Computed values

Within GGA-PBEsol, the 90° (1 0 -3)/(-5 3 6) asymmetric grain boundary in Os2Al3-type Ru2Al3 (remark: not checked against measurements) is found to have an E_GB of 1.59 J/m². The etch step (*Ge)3GeF + HCl(g) → (*Ge)2GeClF + *GeH (HCl breaking the Ge-Ge back bond) on Ge(111), with one H on each top Ge atom (1.25 nm² cell) was studied in transition-state theory on rev-vdW-DF2//r2SCAN+rVV10 (remark: r2SCAN+rVV10 missed its lab check on barriers), where its log10 of the elementary-step rate per free surface site in s⁻¹ from the gas at p = 1 Torr and T = 25 °C equals -20.1, its log10 of the elementary-step rate per free surface site in s⁻¹ from the gas at p = 1 Torr and T = 250 °C equals -10.2, its log10 of the elementary-step rate per free surface site in s⁻¹ from the gas at p = 1 Torr and T = 600 °C equals -4.8, its common logarithm of the rate coefficient in s⁻¹ for crossing the barrier from the adsorbed state at 25 °C equals -15.3, its common logarithm of the rate coefficient in s⁻¹ for crossing the barrier from the adsorbed state at 250 °C equals -3.5 and its common logarithm of the rate coefficient in s⁻¹ for crossing the barrier from the adsorbed state at 600 °C equals 2.8. The etch step (*Cl)(*O)2ZnCl → the surface without it + ZnCl2(g) (ZnCl2 leaving; once the site has reacted with 2 HCl) on bare a-InGaZnO4 (1.16 nm² supercell) was studied in rev-vdW-DF2//r2SCAN+rVV10 (remark: not checked against measurements; one patch of a glass that a learned potential made; other bonds change too), where its net reaction energy after product desorption equals 1.41 eV. gaseous FeH2(CO) (name: carbonyldihydridoiron) was studied in binary-encounter-Bethe (BEB) theory on Hartree-Fock orbitals with an ωB97M-V threshold (remark: not checked against measurements; Hartree-Fock's electronic state may differ from DFT's; a ground state's spin is unsure), where its σ_ion (total, electron impact, 70 eV) equals 6.64 Å², its σ_ion (total, electron impact, 100 eV) equals 6.60 Å², its σ_ion (total, electron impact, 200 eV) equals 5.57 Å², its σ_ion (total, electron impact, 500 eV) equals 3.53 Å² and its σ_ion (total, electron impact, 1000 eV) equals 2.23 Å². Within r2SCAN-D4//ωB97X-D3(BJ), gaseous ZrCl3(NMe2) (name: trichloro(dimethylamido)zirconium) (remark: not checked against measurements) is found to have a first vertical ionization energy of 8.91 eV, an E(neutral) − E(anion) with both at the neutral equilibrium geometry of 0.38 eV, an adiabatic electron affinity of 0.99 eV and a VDE of the anion of 1.54 eV. (In + V)-doped rutile TiO2 (8-f.u. cell, Ti sites substituted with 1 In and 1 V) (energetically preferred among sampled configurations, mechanically free, P1 structure) was studied in r2SCAN+rVV10 (remark: not checked against measurements), where its max. O displacement from ideal site equals 0.25 Å. An O-on-F substitution (O_{F}) in rutile MgF2 was studied in DD-RSH-CAM (remark: this method missed its lab check on levels), where its ZPL (h⁺ capture at q = -1) equals 8.96 eV, its reorganization energy for hole capture by the q = -1 defect equals 1.97 eV, its average phonon energy ⟨ħω⟩ for hole trapping at a defect of charge -1 equals 65 meV, its lower-bound estimate of the Huang–Rhys parameter S for hole trapping in charge state -1 equals 30.3, its classical nonradiative hole-trapping barrier (defect charge -1 before capture) equals 6.21 eV and its peak emission energy E_em for hole capture at charge -1 (if radiative) equals 6.99 eV. Within r²SCAN, an interstitial O atom (O_{i}) in zinc-blende GaP (neutral charge state) (remark: rough, as an atom is too loosely held to be harmonic) is found to have a radial force constant of the shortest O–P pair of 31.2 eV/Å², a radial force constant of the shortest O–Ga pair of 14.9 eV/Å², an O–Ga stretching force constant for the 2nd nearest Ga atom of 0.8 eV/Å², an O–P stretching force constant for the 2nd nearest P atom of 1.8 eV/Å² and an O–P bond-stretching force constant k (3rd closest P atom) of 1.7 eV/Å². Interstitial nitrogen at the prism-plane ⟨a⟩-type edge dislocation in Co (P6_3/mmc, hexagonal) (slip vector 1/3⟨11-20⟩, slip plane (1-100), dislocation line parallel to [0001], linear defect density 1 per 8.2 Å) was studied in RPBE, where its nearest-neighbor distance of N at the dislocation core equals 1.85 Å, its q_Löwdin(N) at the dislocation core equals -0.98 e, its Hirshfeld magnetic moment of N at the dislocation core equals 0.02 μB, its separation between the most favourable binding site and the centre of the dislocation core equals 2.6 Å and its excess Voronoi cell volume at its preferred segregation site in the solute-free core equals 8.2 %. B solute at the (11-21)[1-100] symmetrical tilt grain boundary in hcp Ru (one solute per 0.84 nm² of boundary area) was studied in RPBE (remark: only its sign in r2SCAN was checked against measurements), where its Rice-Wang ΔW_sep per solute, no solute migration to a better surface site after cleavage (< 0 embrittling) equals -1.08 eV. Within HSE, a Si vacancy (V_{Si}) in zinc-blende Si0.5Ge0.5 (an ordered alloy, charge -2, spin 1, about C3v symmetry, nucleus: Ge with 4 Si at 2.40 to 2.42 Å, 4.12 Å from the atom with the most spin, mean of 6 alike) (remark: the ground state is unsure; the isotropic part lacks core polarization) is found to have a ⁷³Ge hyperfine principal value A_1 (ordered by increasing magnitude) of -3.97 MHz, a principal HFCC A(⁷³Ge), intermediate in magnitude of -4.09 MHz and a principal ⁷³Ge HFCC of greatest magnitude of -6.83 MHz. the exchange reaction C2H4O2 + [TaO(OH)4(H2O)]⁻ ⇌ H2O + [Ta(C2H3O2)(OH)5]⁻ in aq. solution (ligand, in any protonation state: acetate) was studied in ωB97M-V/SMD//B3LYP-D4 with no outer waters (remark: not checked against measurements, and ωB97M-V/SMD's mean absolute error on binding constants is 8.1 log units), where its log10 equilibrium constant (25 °C) equals 4.1 and its Δ_rG° at 25 °C equals -23.7 kJ mol⁻¹. The 14 non-hydroxyl O atoms (those within 4 Å of the defect) at interstitial H (charge +1; as a hydroxyl; nearest metals Zn at 2.3 Å, Zn at 2.3 Å, In at 2.6 Å, Ga at 2.8 Å and In at 3.0 Å) in amorphous In-Ga-Zn oxide (In:Ga:Zn = 2:1:1) was studied in r²SCAN (remark: not checked against measurements; a learned potential made the glass; without the cell's charged background, about 0.2 eV higher per unit of positive charge), where its mean O 1s ΔBE (initial state, same atoms, defective minus defect-free) equals 0.08 eV. A Zn atom (neighbours O at 1.94, 1.97, 2.00, 2.17 and 2.35 Å; nearest metal Zn at 2.89 Å; 2.35 Å from the defect) at interstitial H (charge 0; as unbonded H; nearest metals Zn at 2.3 Å, Ga at 2.5 Å, Zn at 2.7 Å, Ga at 2.7 Å and In at 2.7 Å) in amorphous In-Ga-Zn-O (In:Ga:Zn = 1:2:1) was studied in LAK on r2SCAN geometries (remark: a learned potential made the glass; this form is never the stable one in HSE06), where its local s spin magnetization inside the PAW sphere equals -0.005 electrons, its p component of the local spin magnetization in the PAW sphere equals -0.004 electrons and its l = 2 spin population in the atom's PAW augmentation sphere equals 0.004 electrons. A Si dangling bond (backed by three Si, a centre of the Pb family) near the interface of model 4 of the SiO2/Si(001) interface (in the silicon, 1.3 Å away from interface 1) was studied in TASK (remark: one site in one model; the same calculation in HSE06 failed its lab check), where its effective correlation energy U_eff at charge state 0 equals 1.20 eV. Within PBEsol (partly with r2SCAN force constants) + T-matrix and Boltzmann transport, an Ir-on-C substitution (Ir_{C}) in 3C-SiC (+1 charge state, 1 × 10²⁰ defects per cm³, excluding phonon scattering by free carriers) (remark: the same calculation in r2SCAN missed its lab check on dopants that give free carriers; from a small supercell, whose images affect the defect strongly) is found to have an average phonon-defect scattering rate at 2 THz due to the mass difference only of 5.5 ns⁻¹, an average phonon-defect scattering rate at 3 THz due to the mass difference only of 89 ns⁻¹, an average phonon-defect scattering rate at 4 THz due to the mass difference only of 820 ns⁻¹, an average phonon-defect scattering rate at 6 THz due to the mass difference only of 110 ns⁻¹, an average phonon-defect scattering rate at 8 THz due to the mass difference only of 65 ns⁻¹ and an average phonon-defect scattering rate at 12 THz due to the mass difference only of 94 ns⁻¹.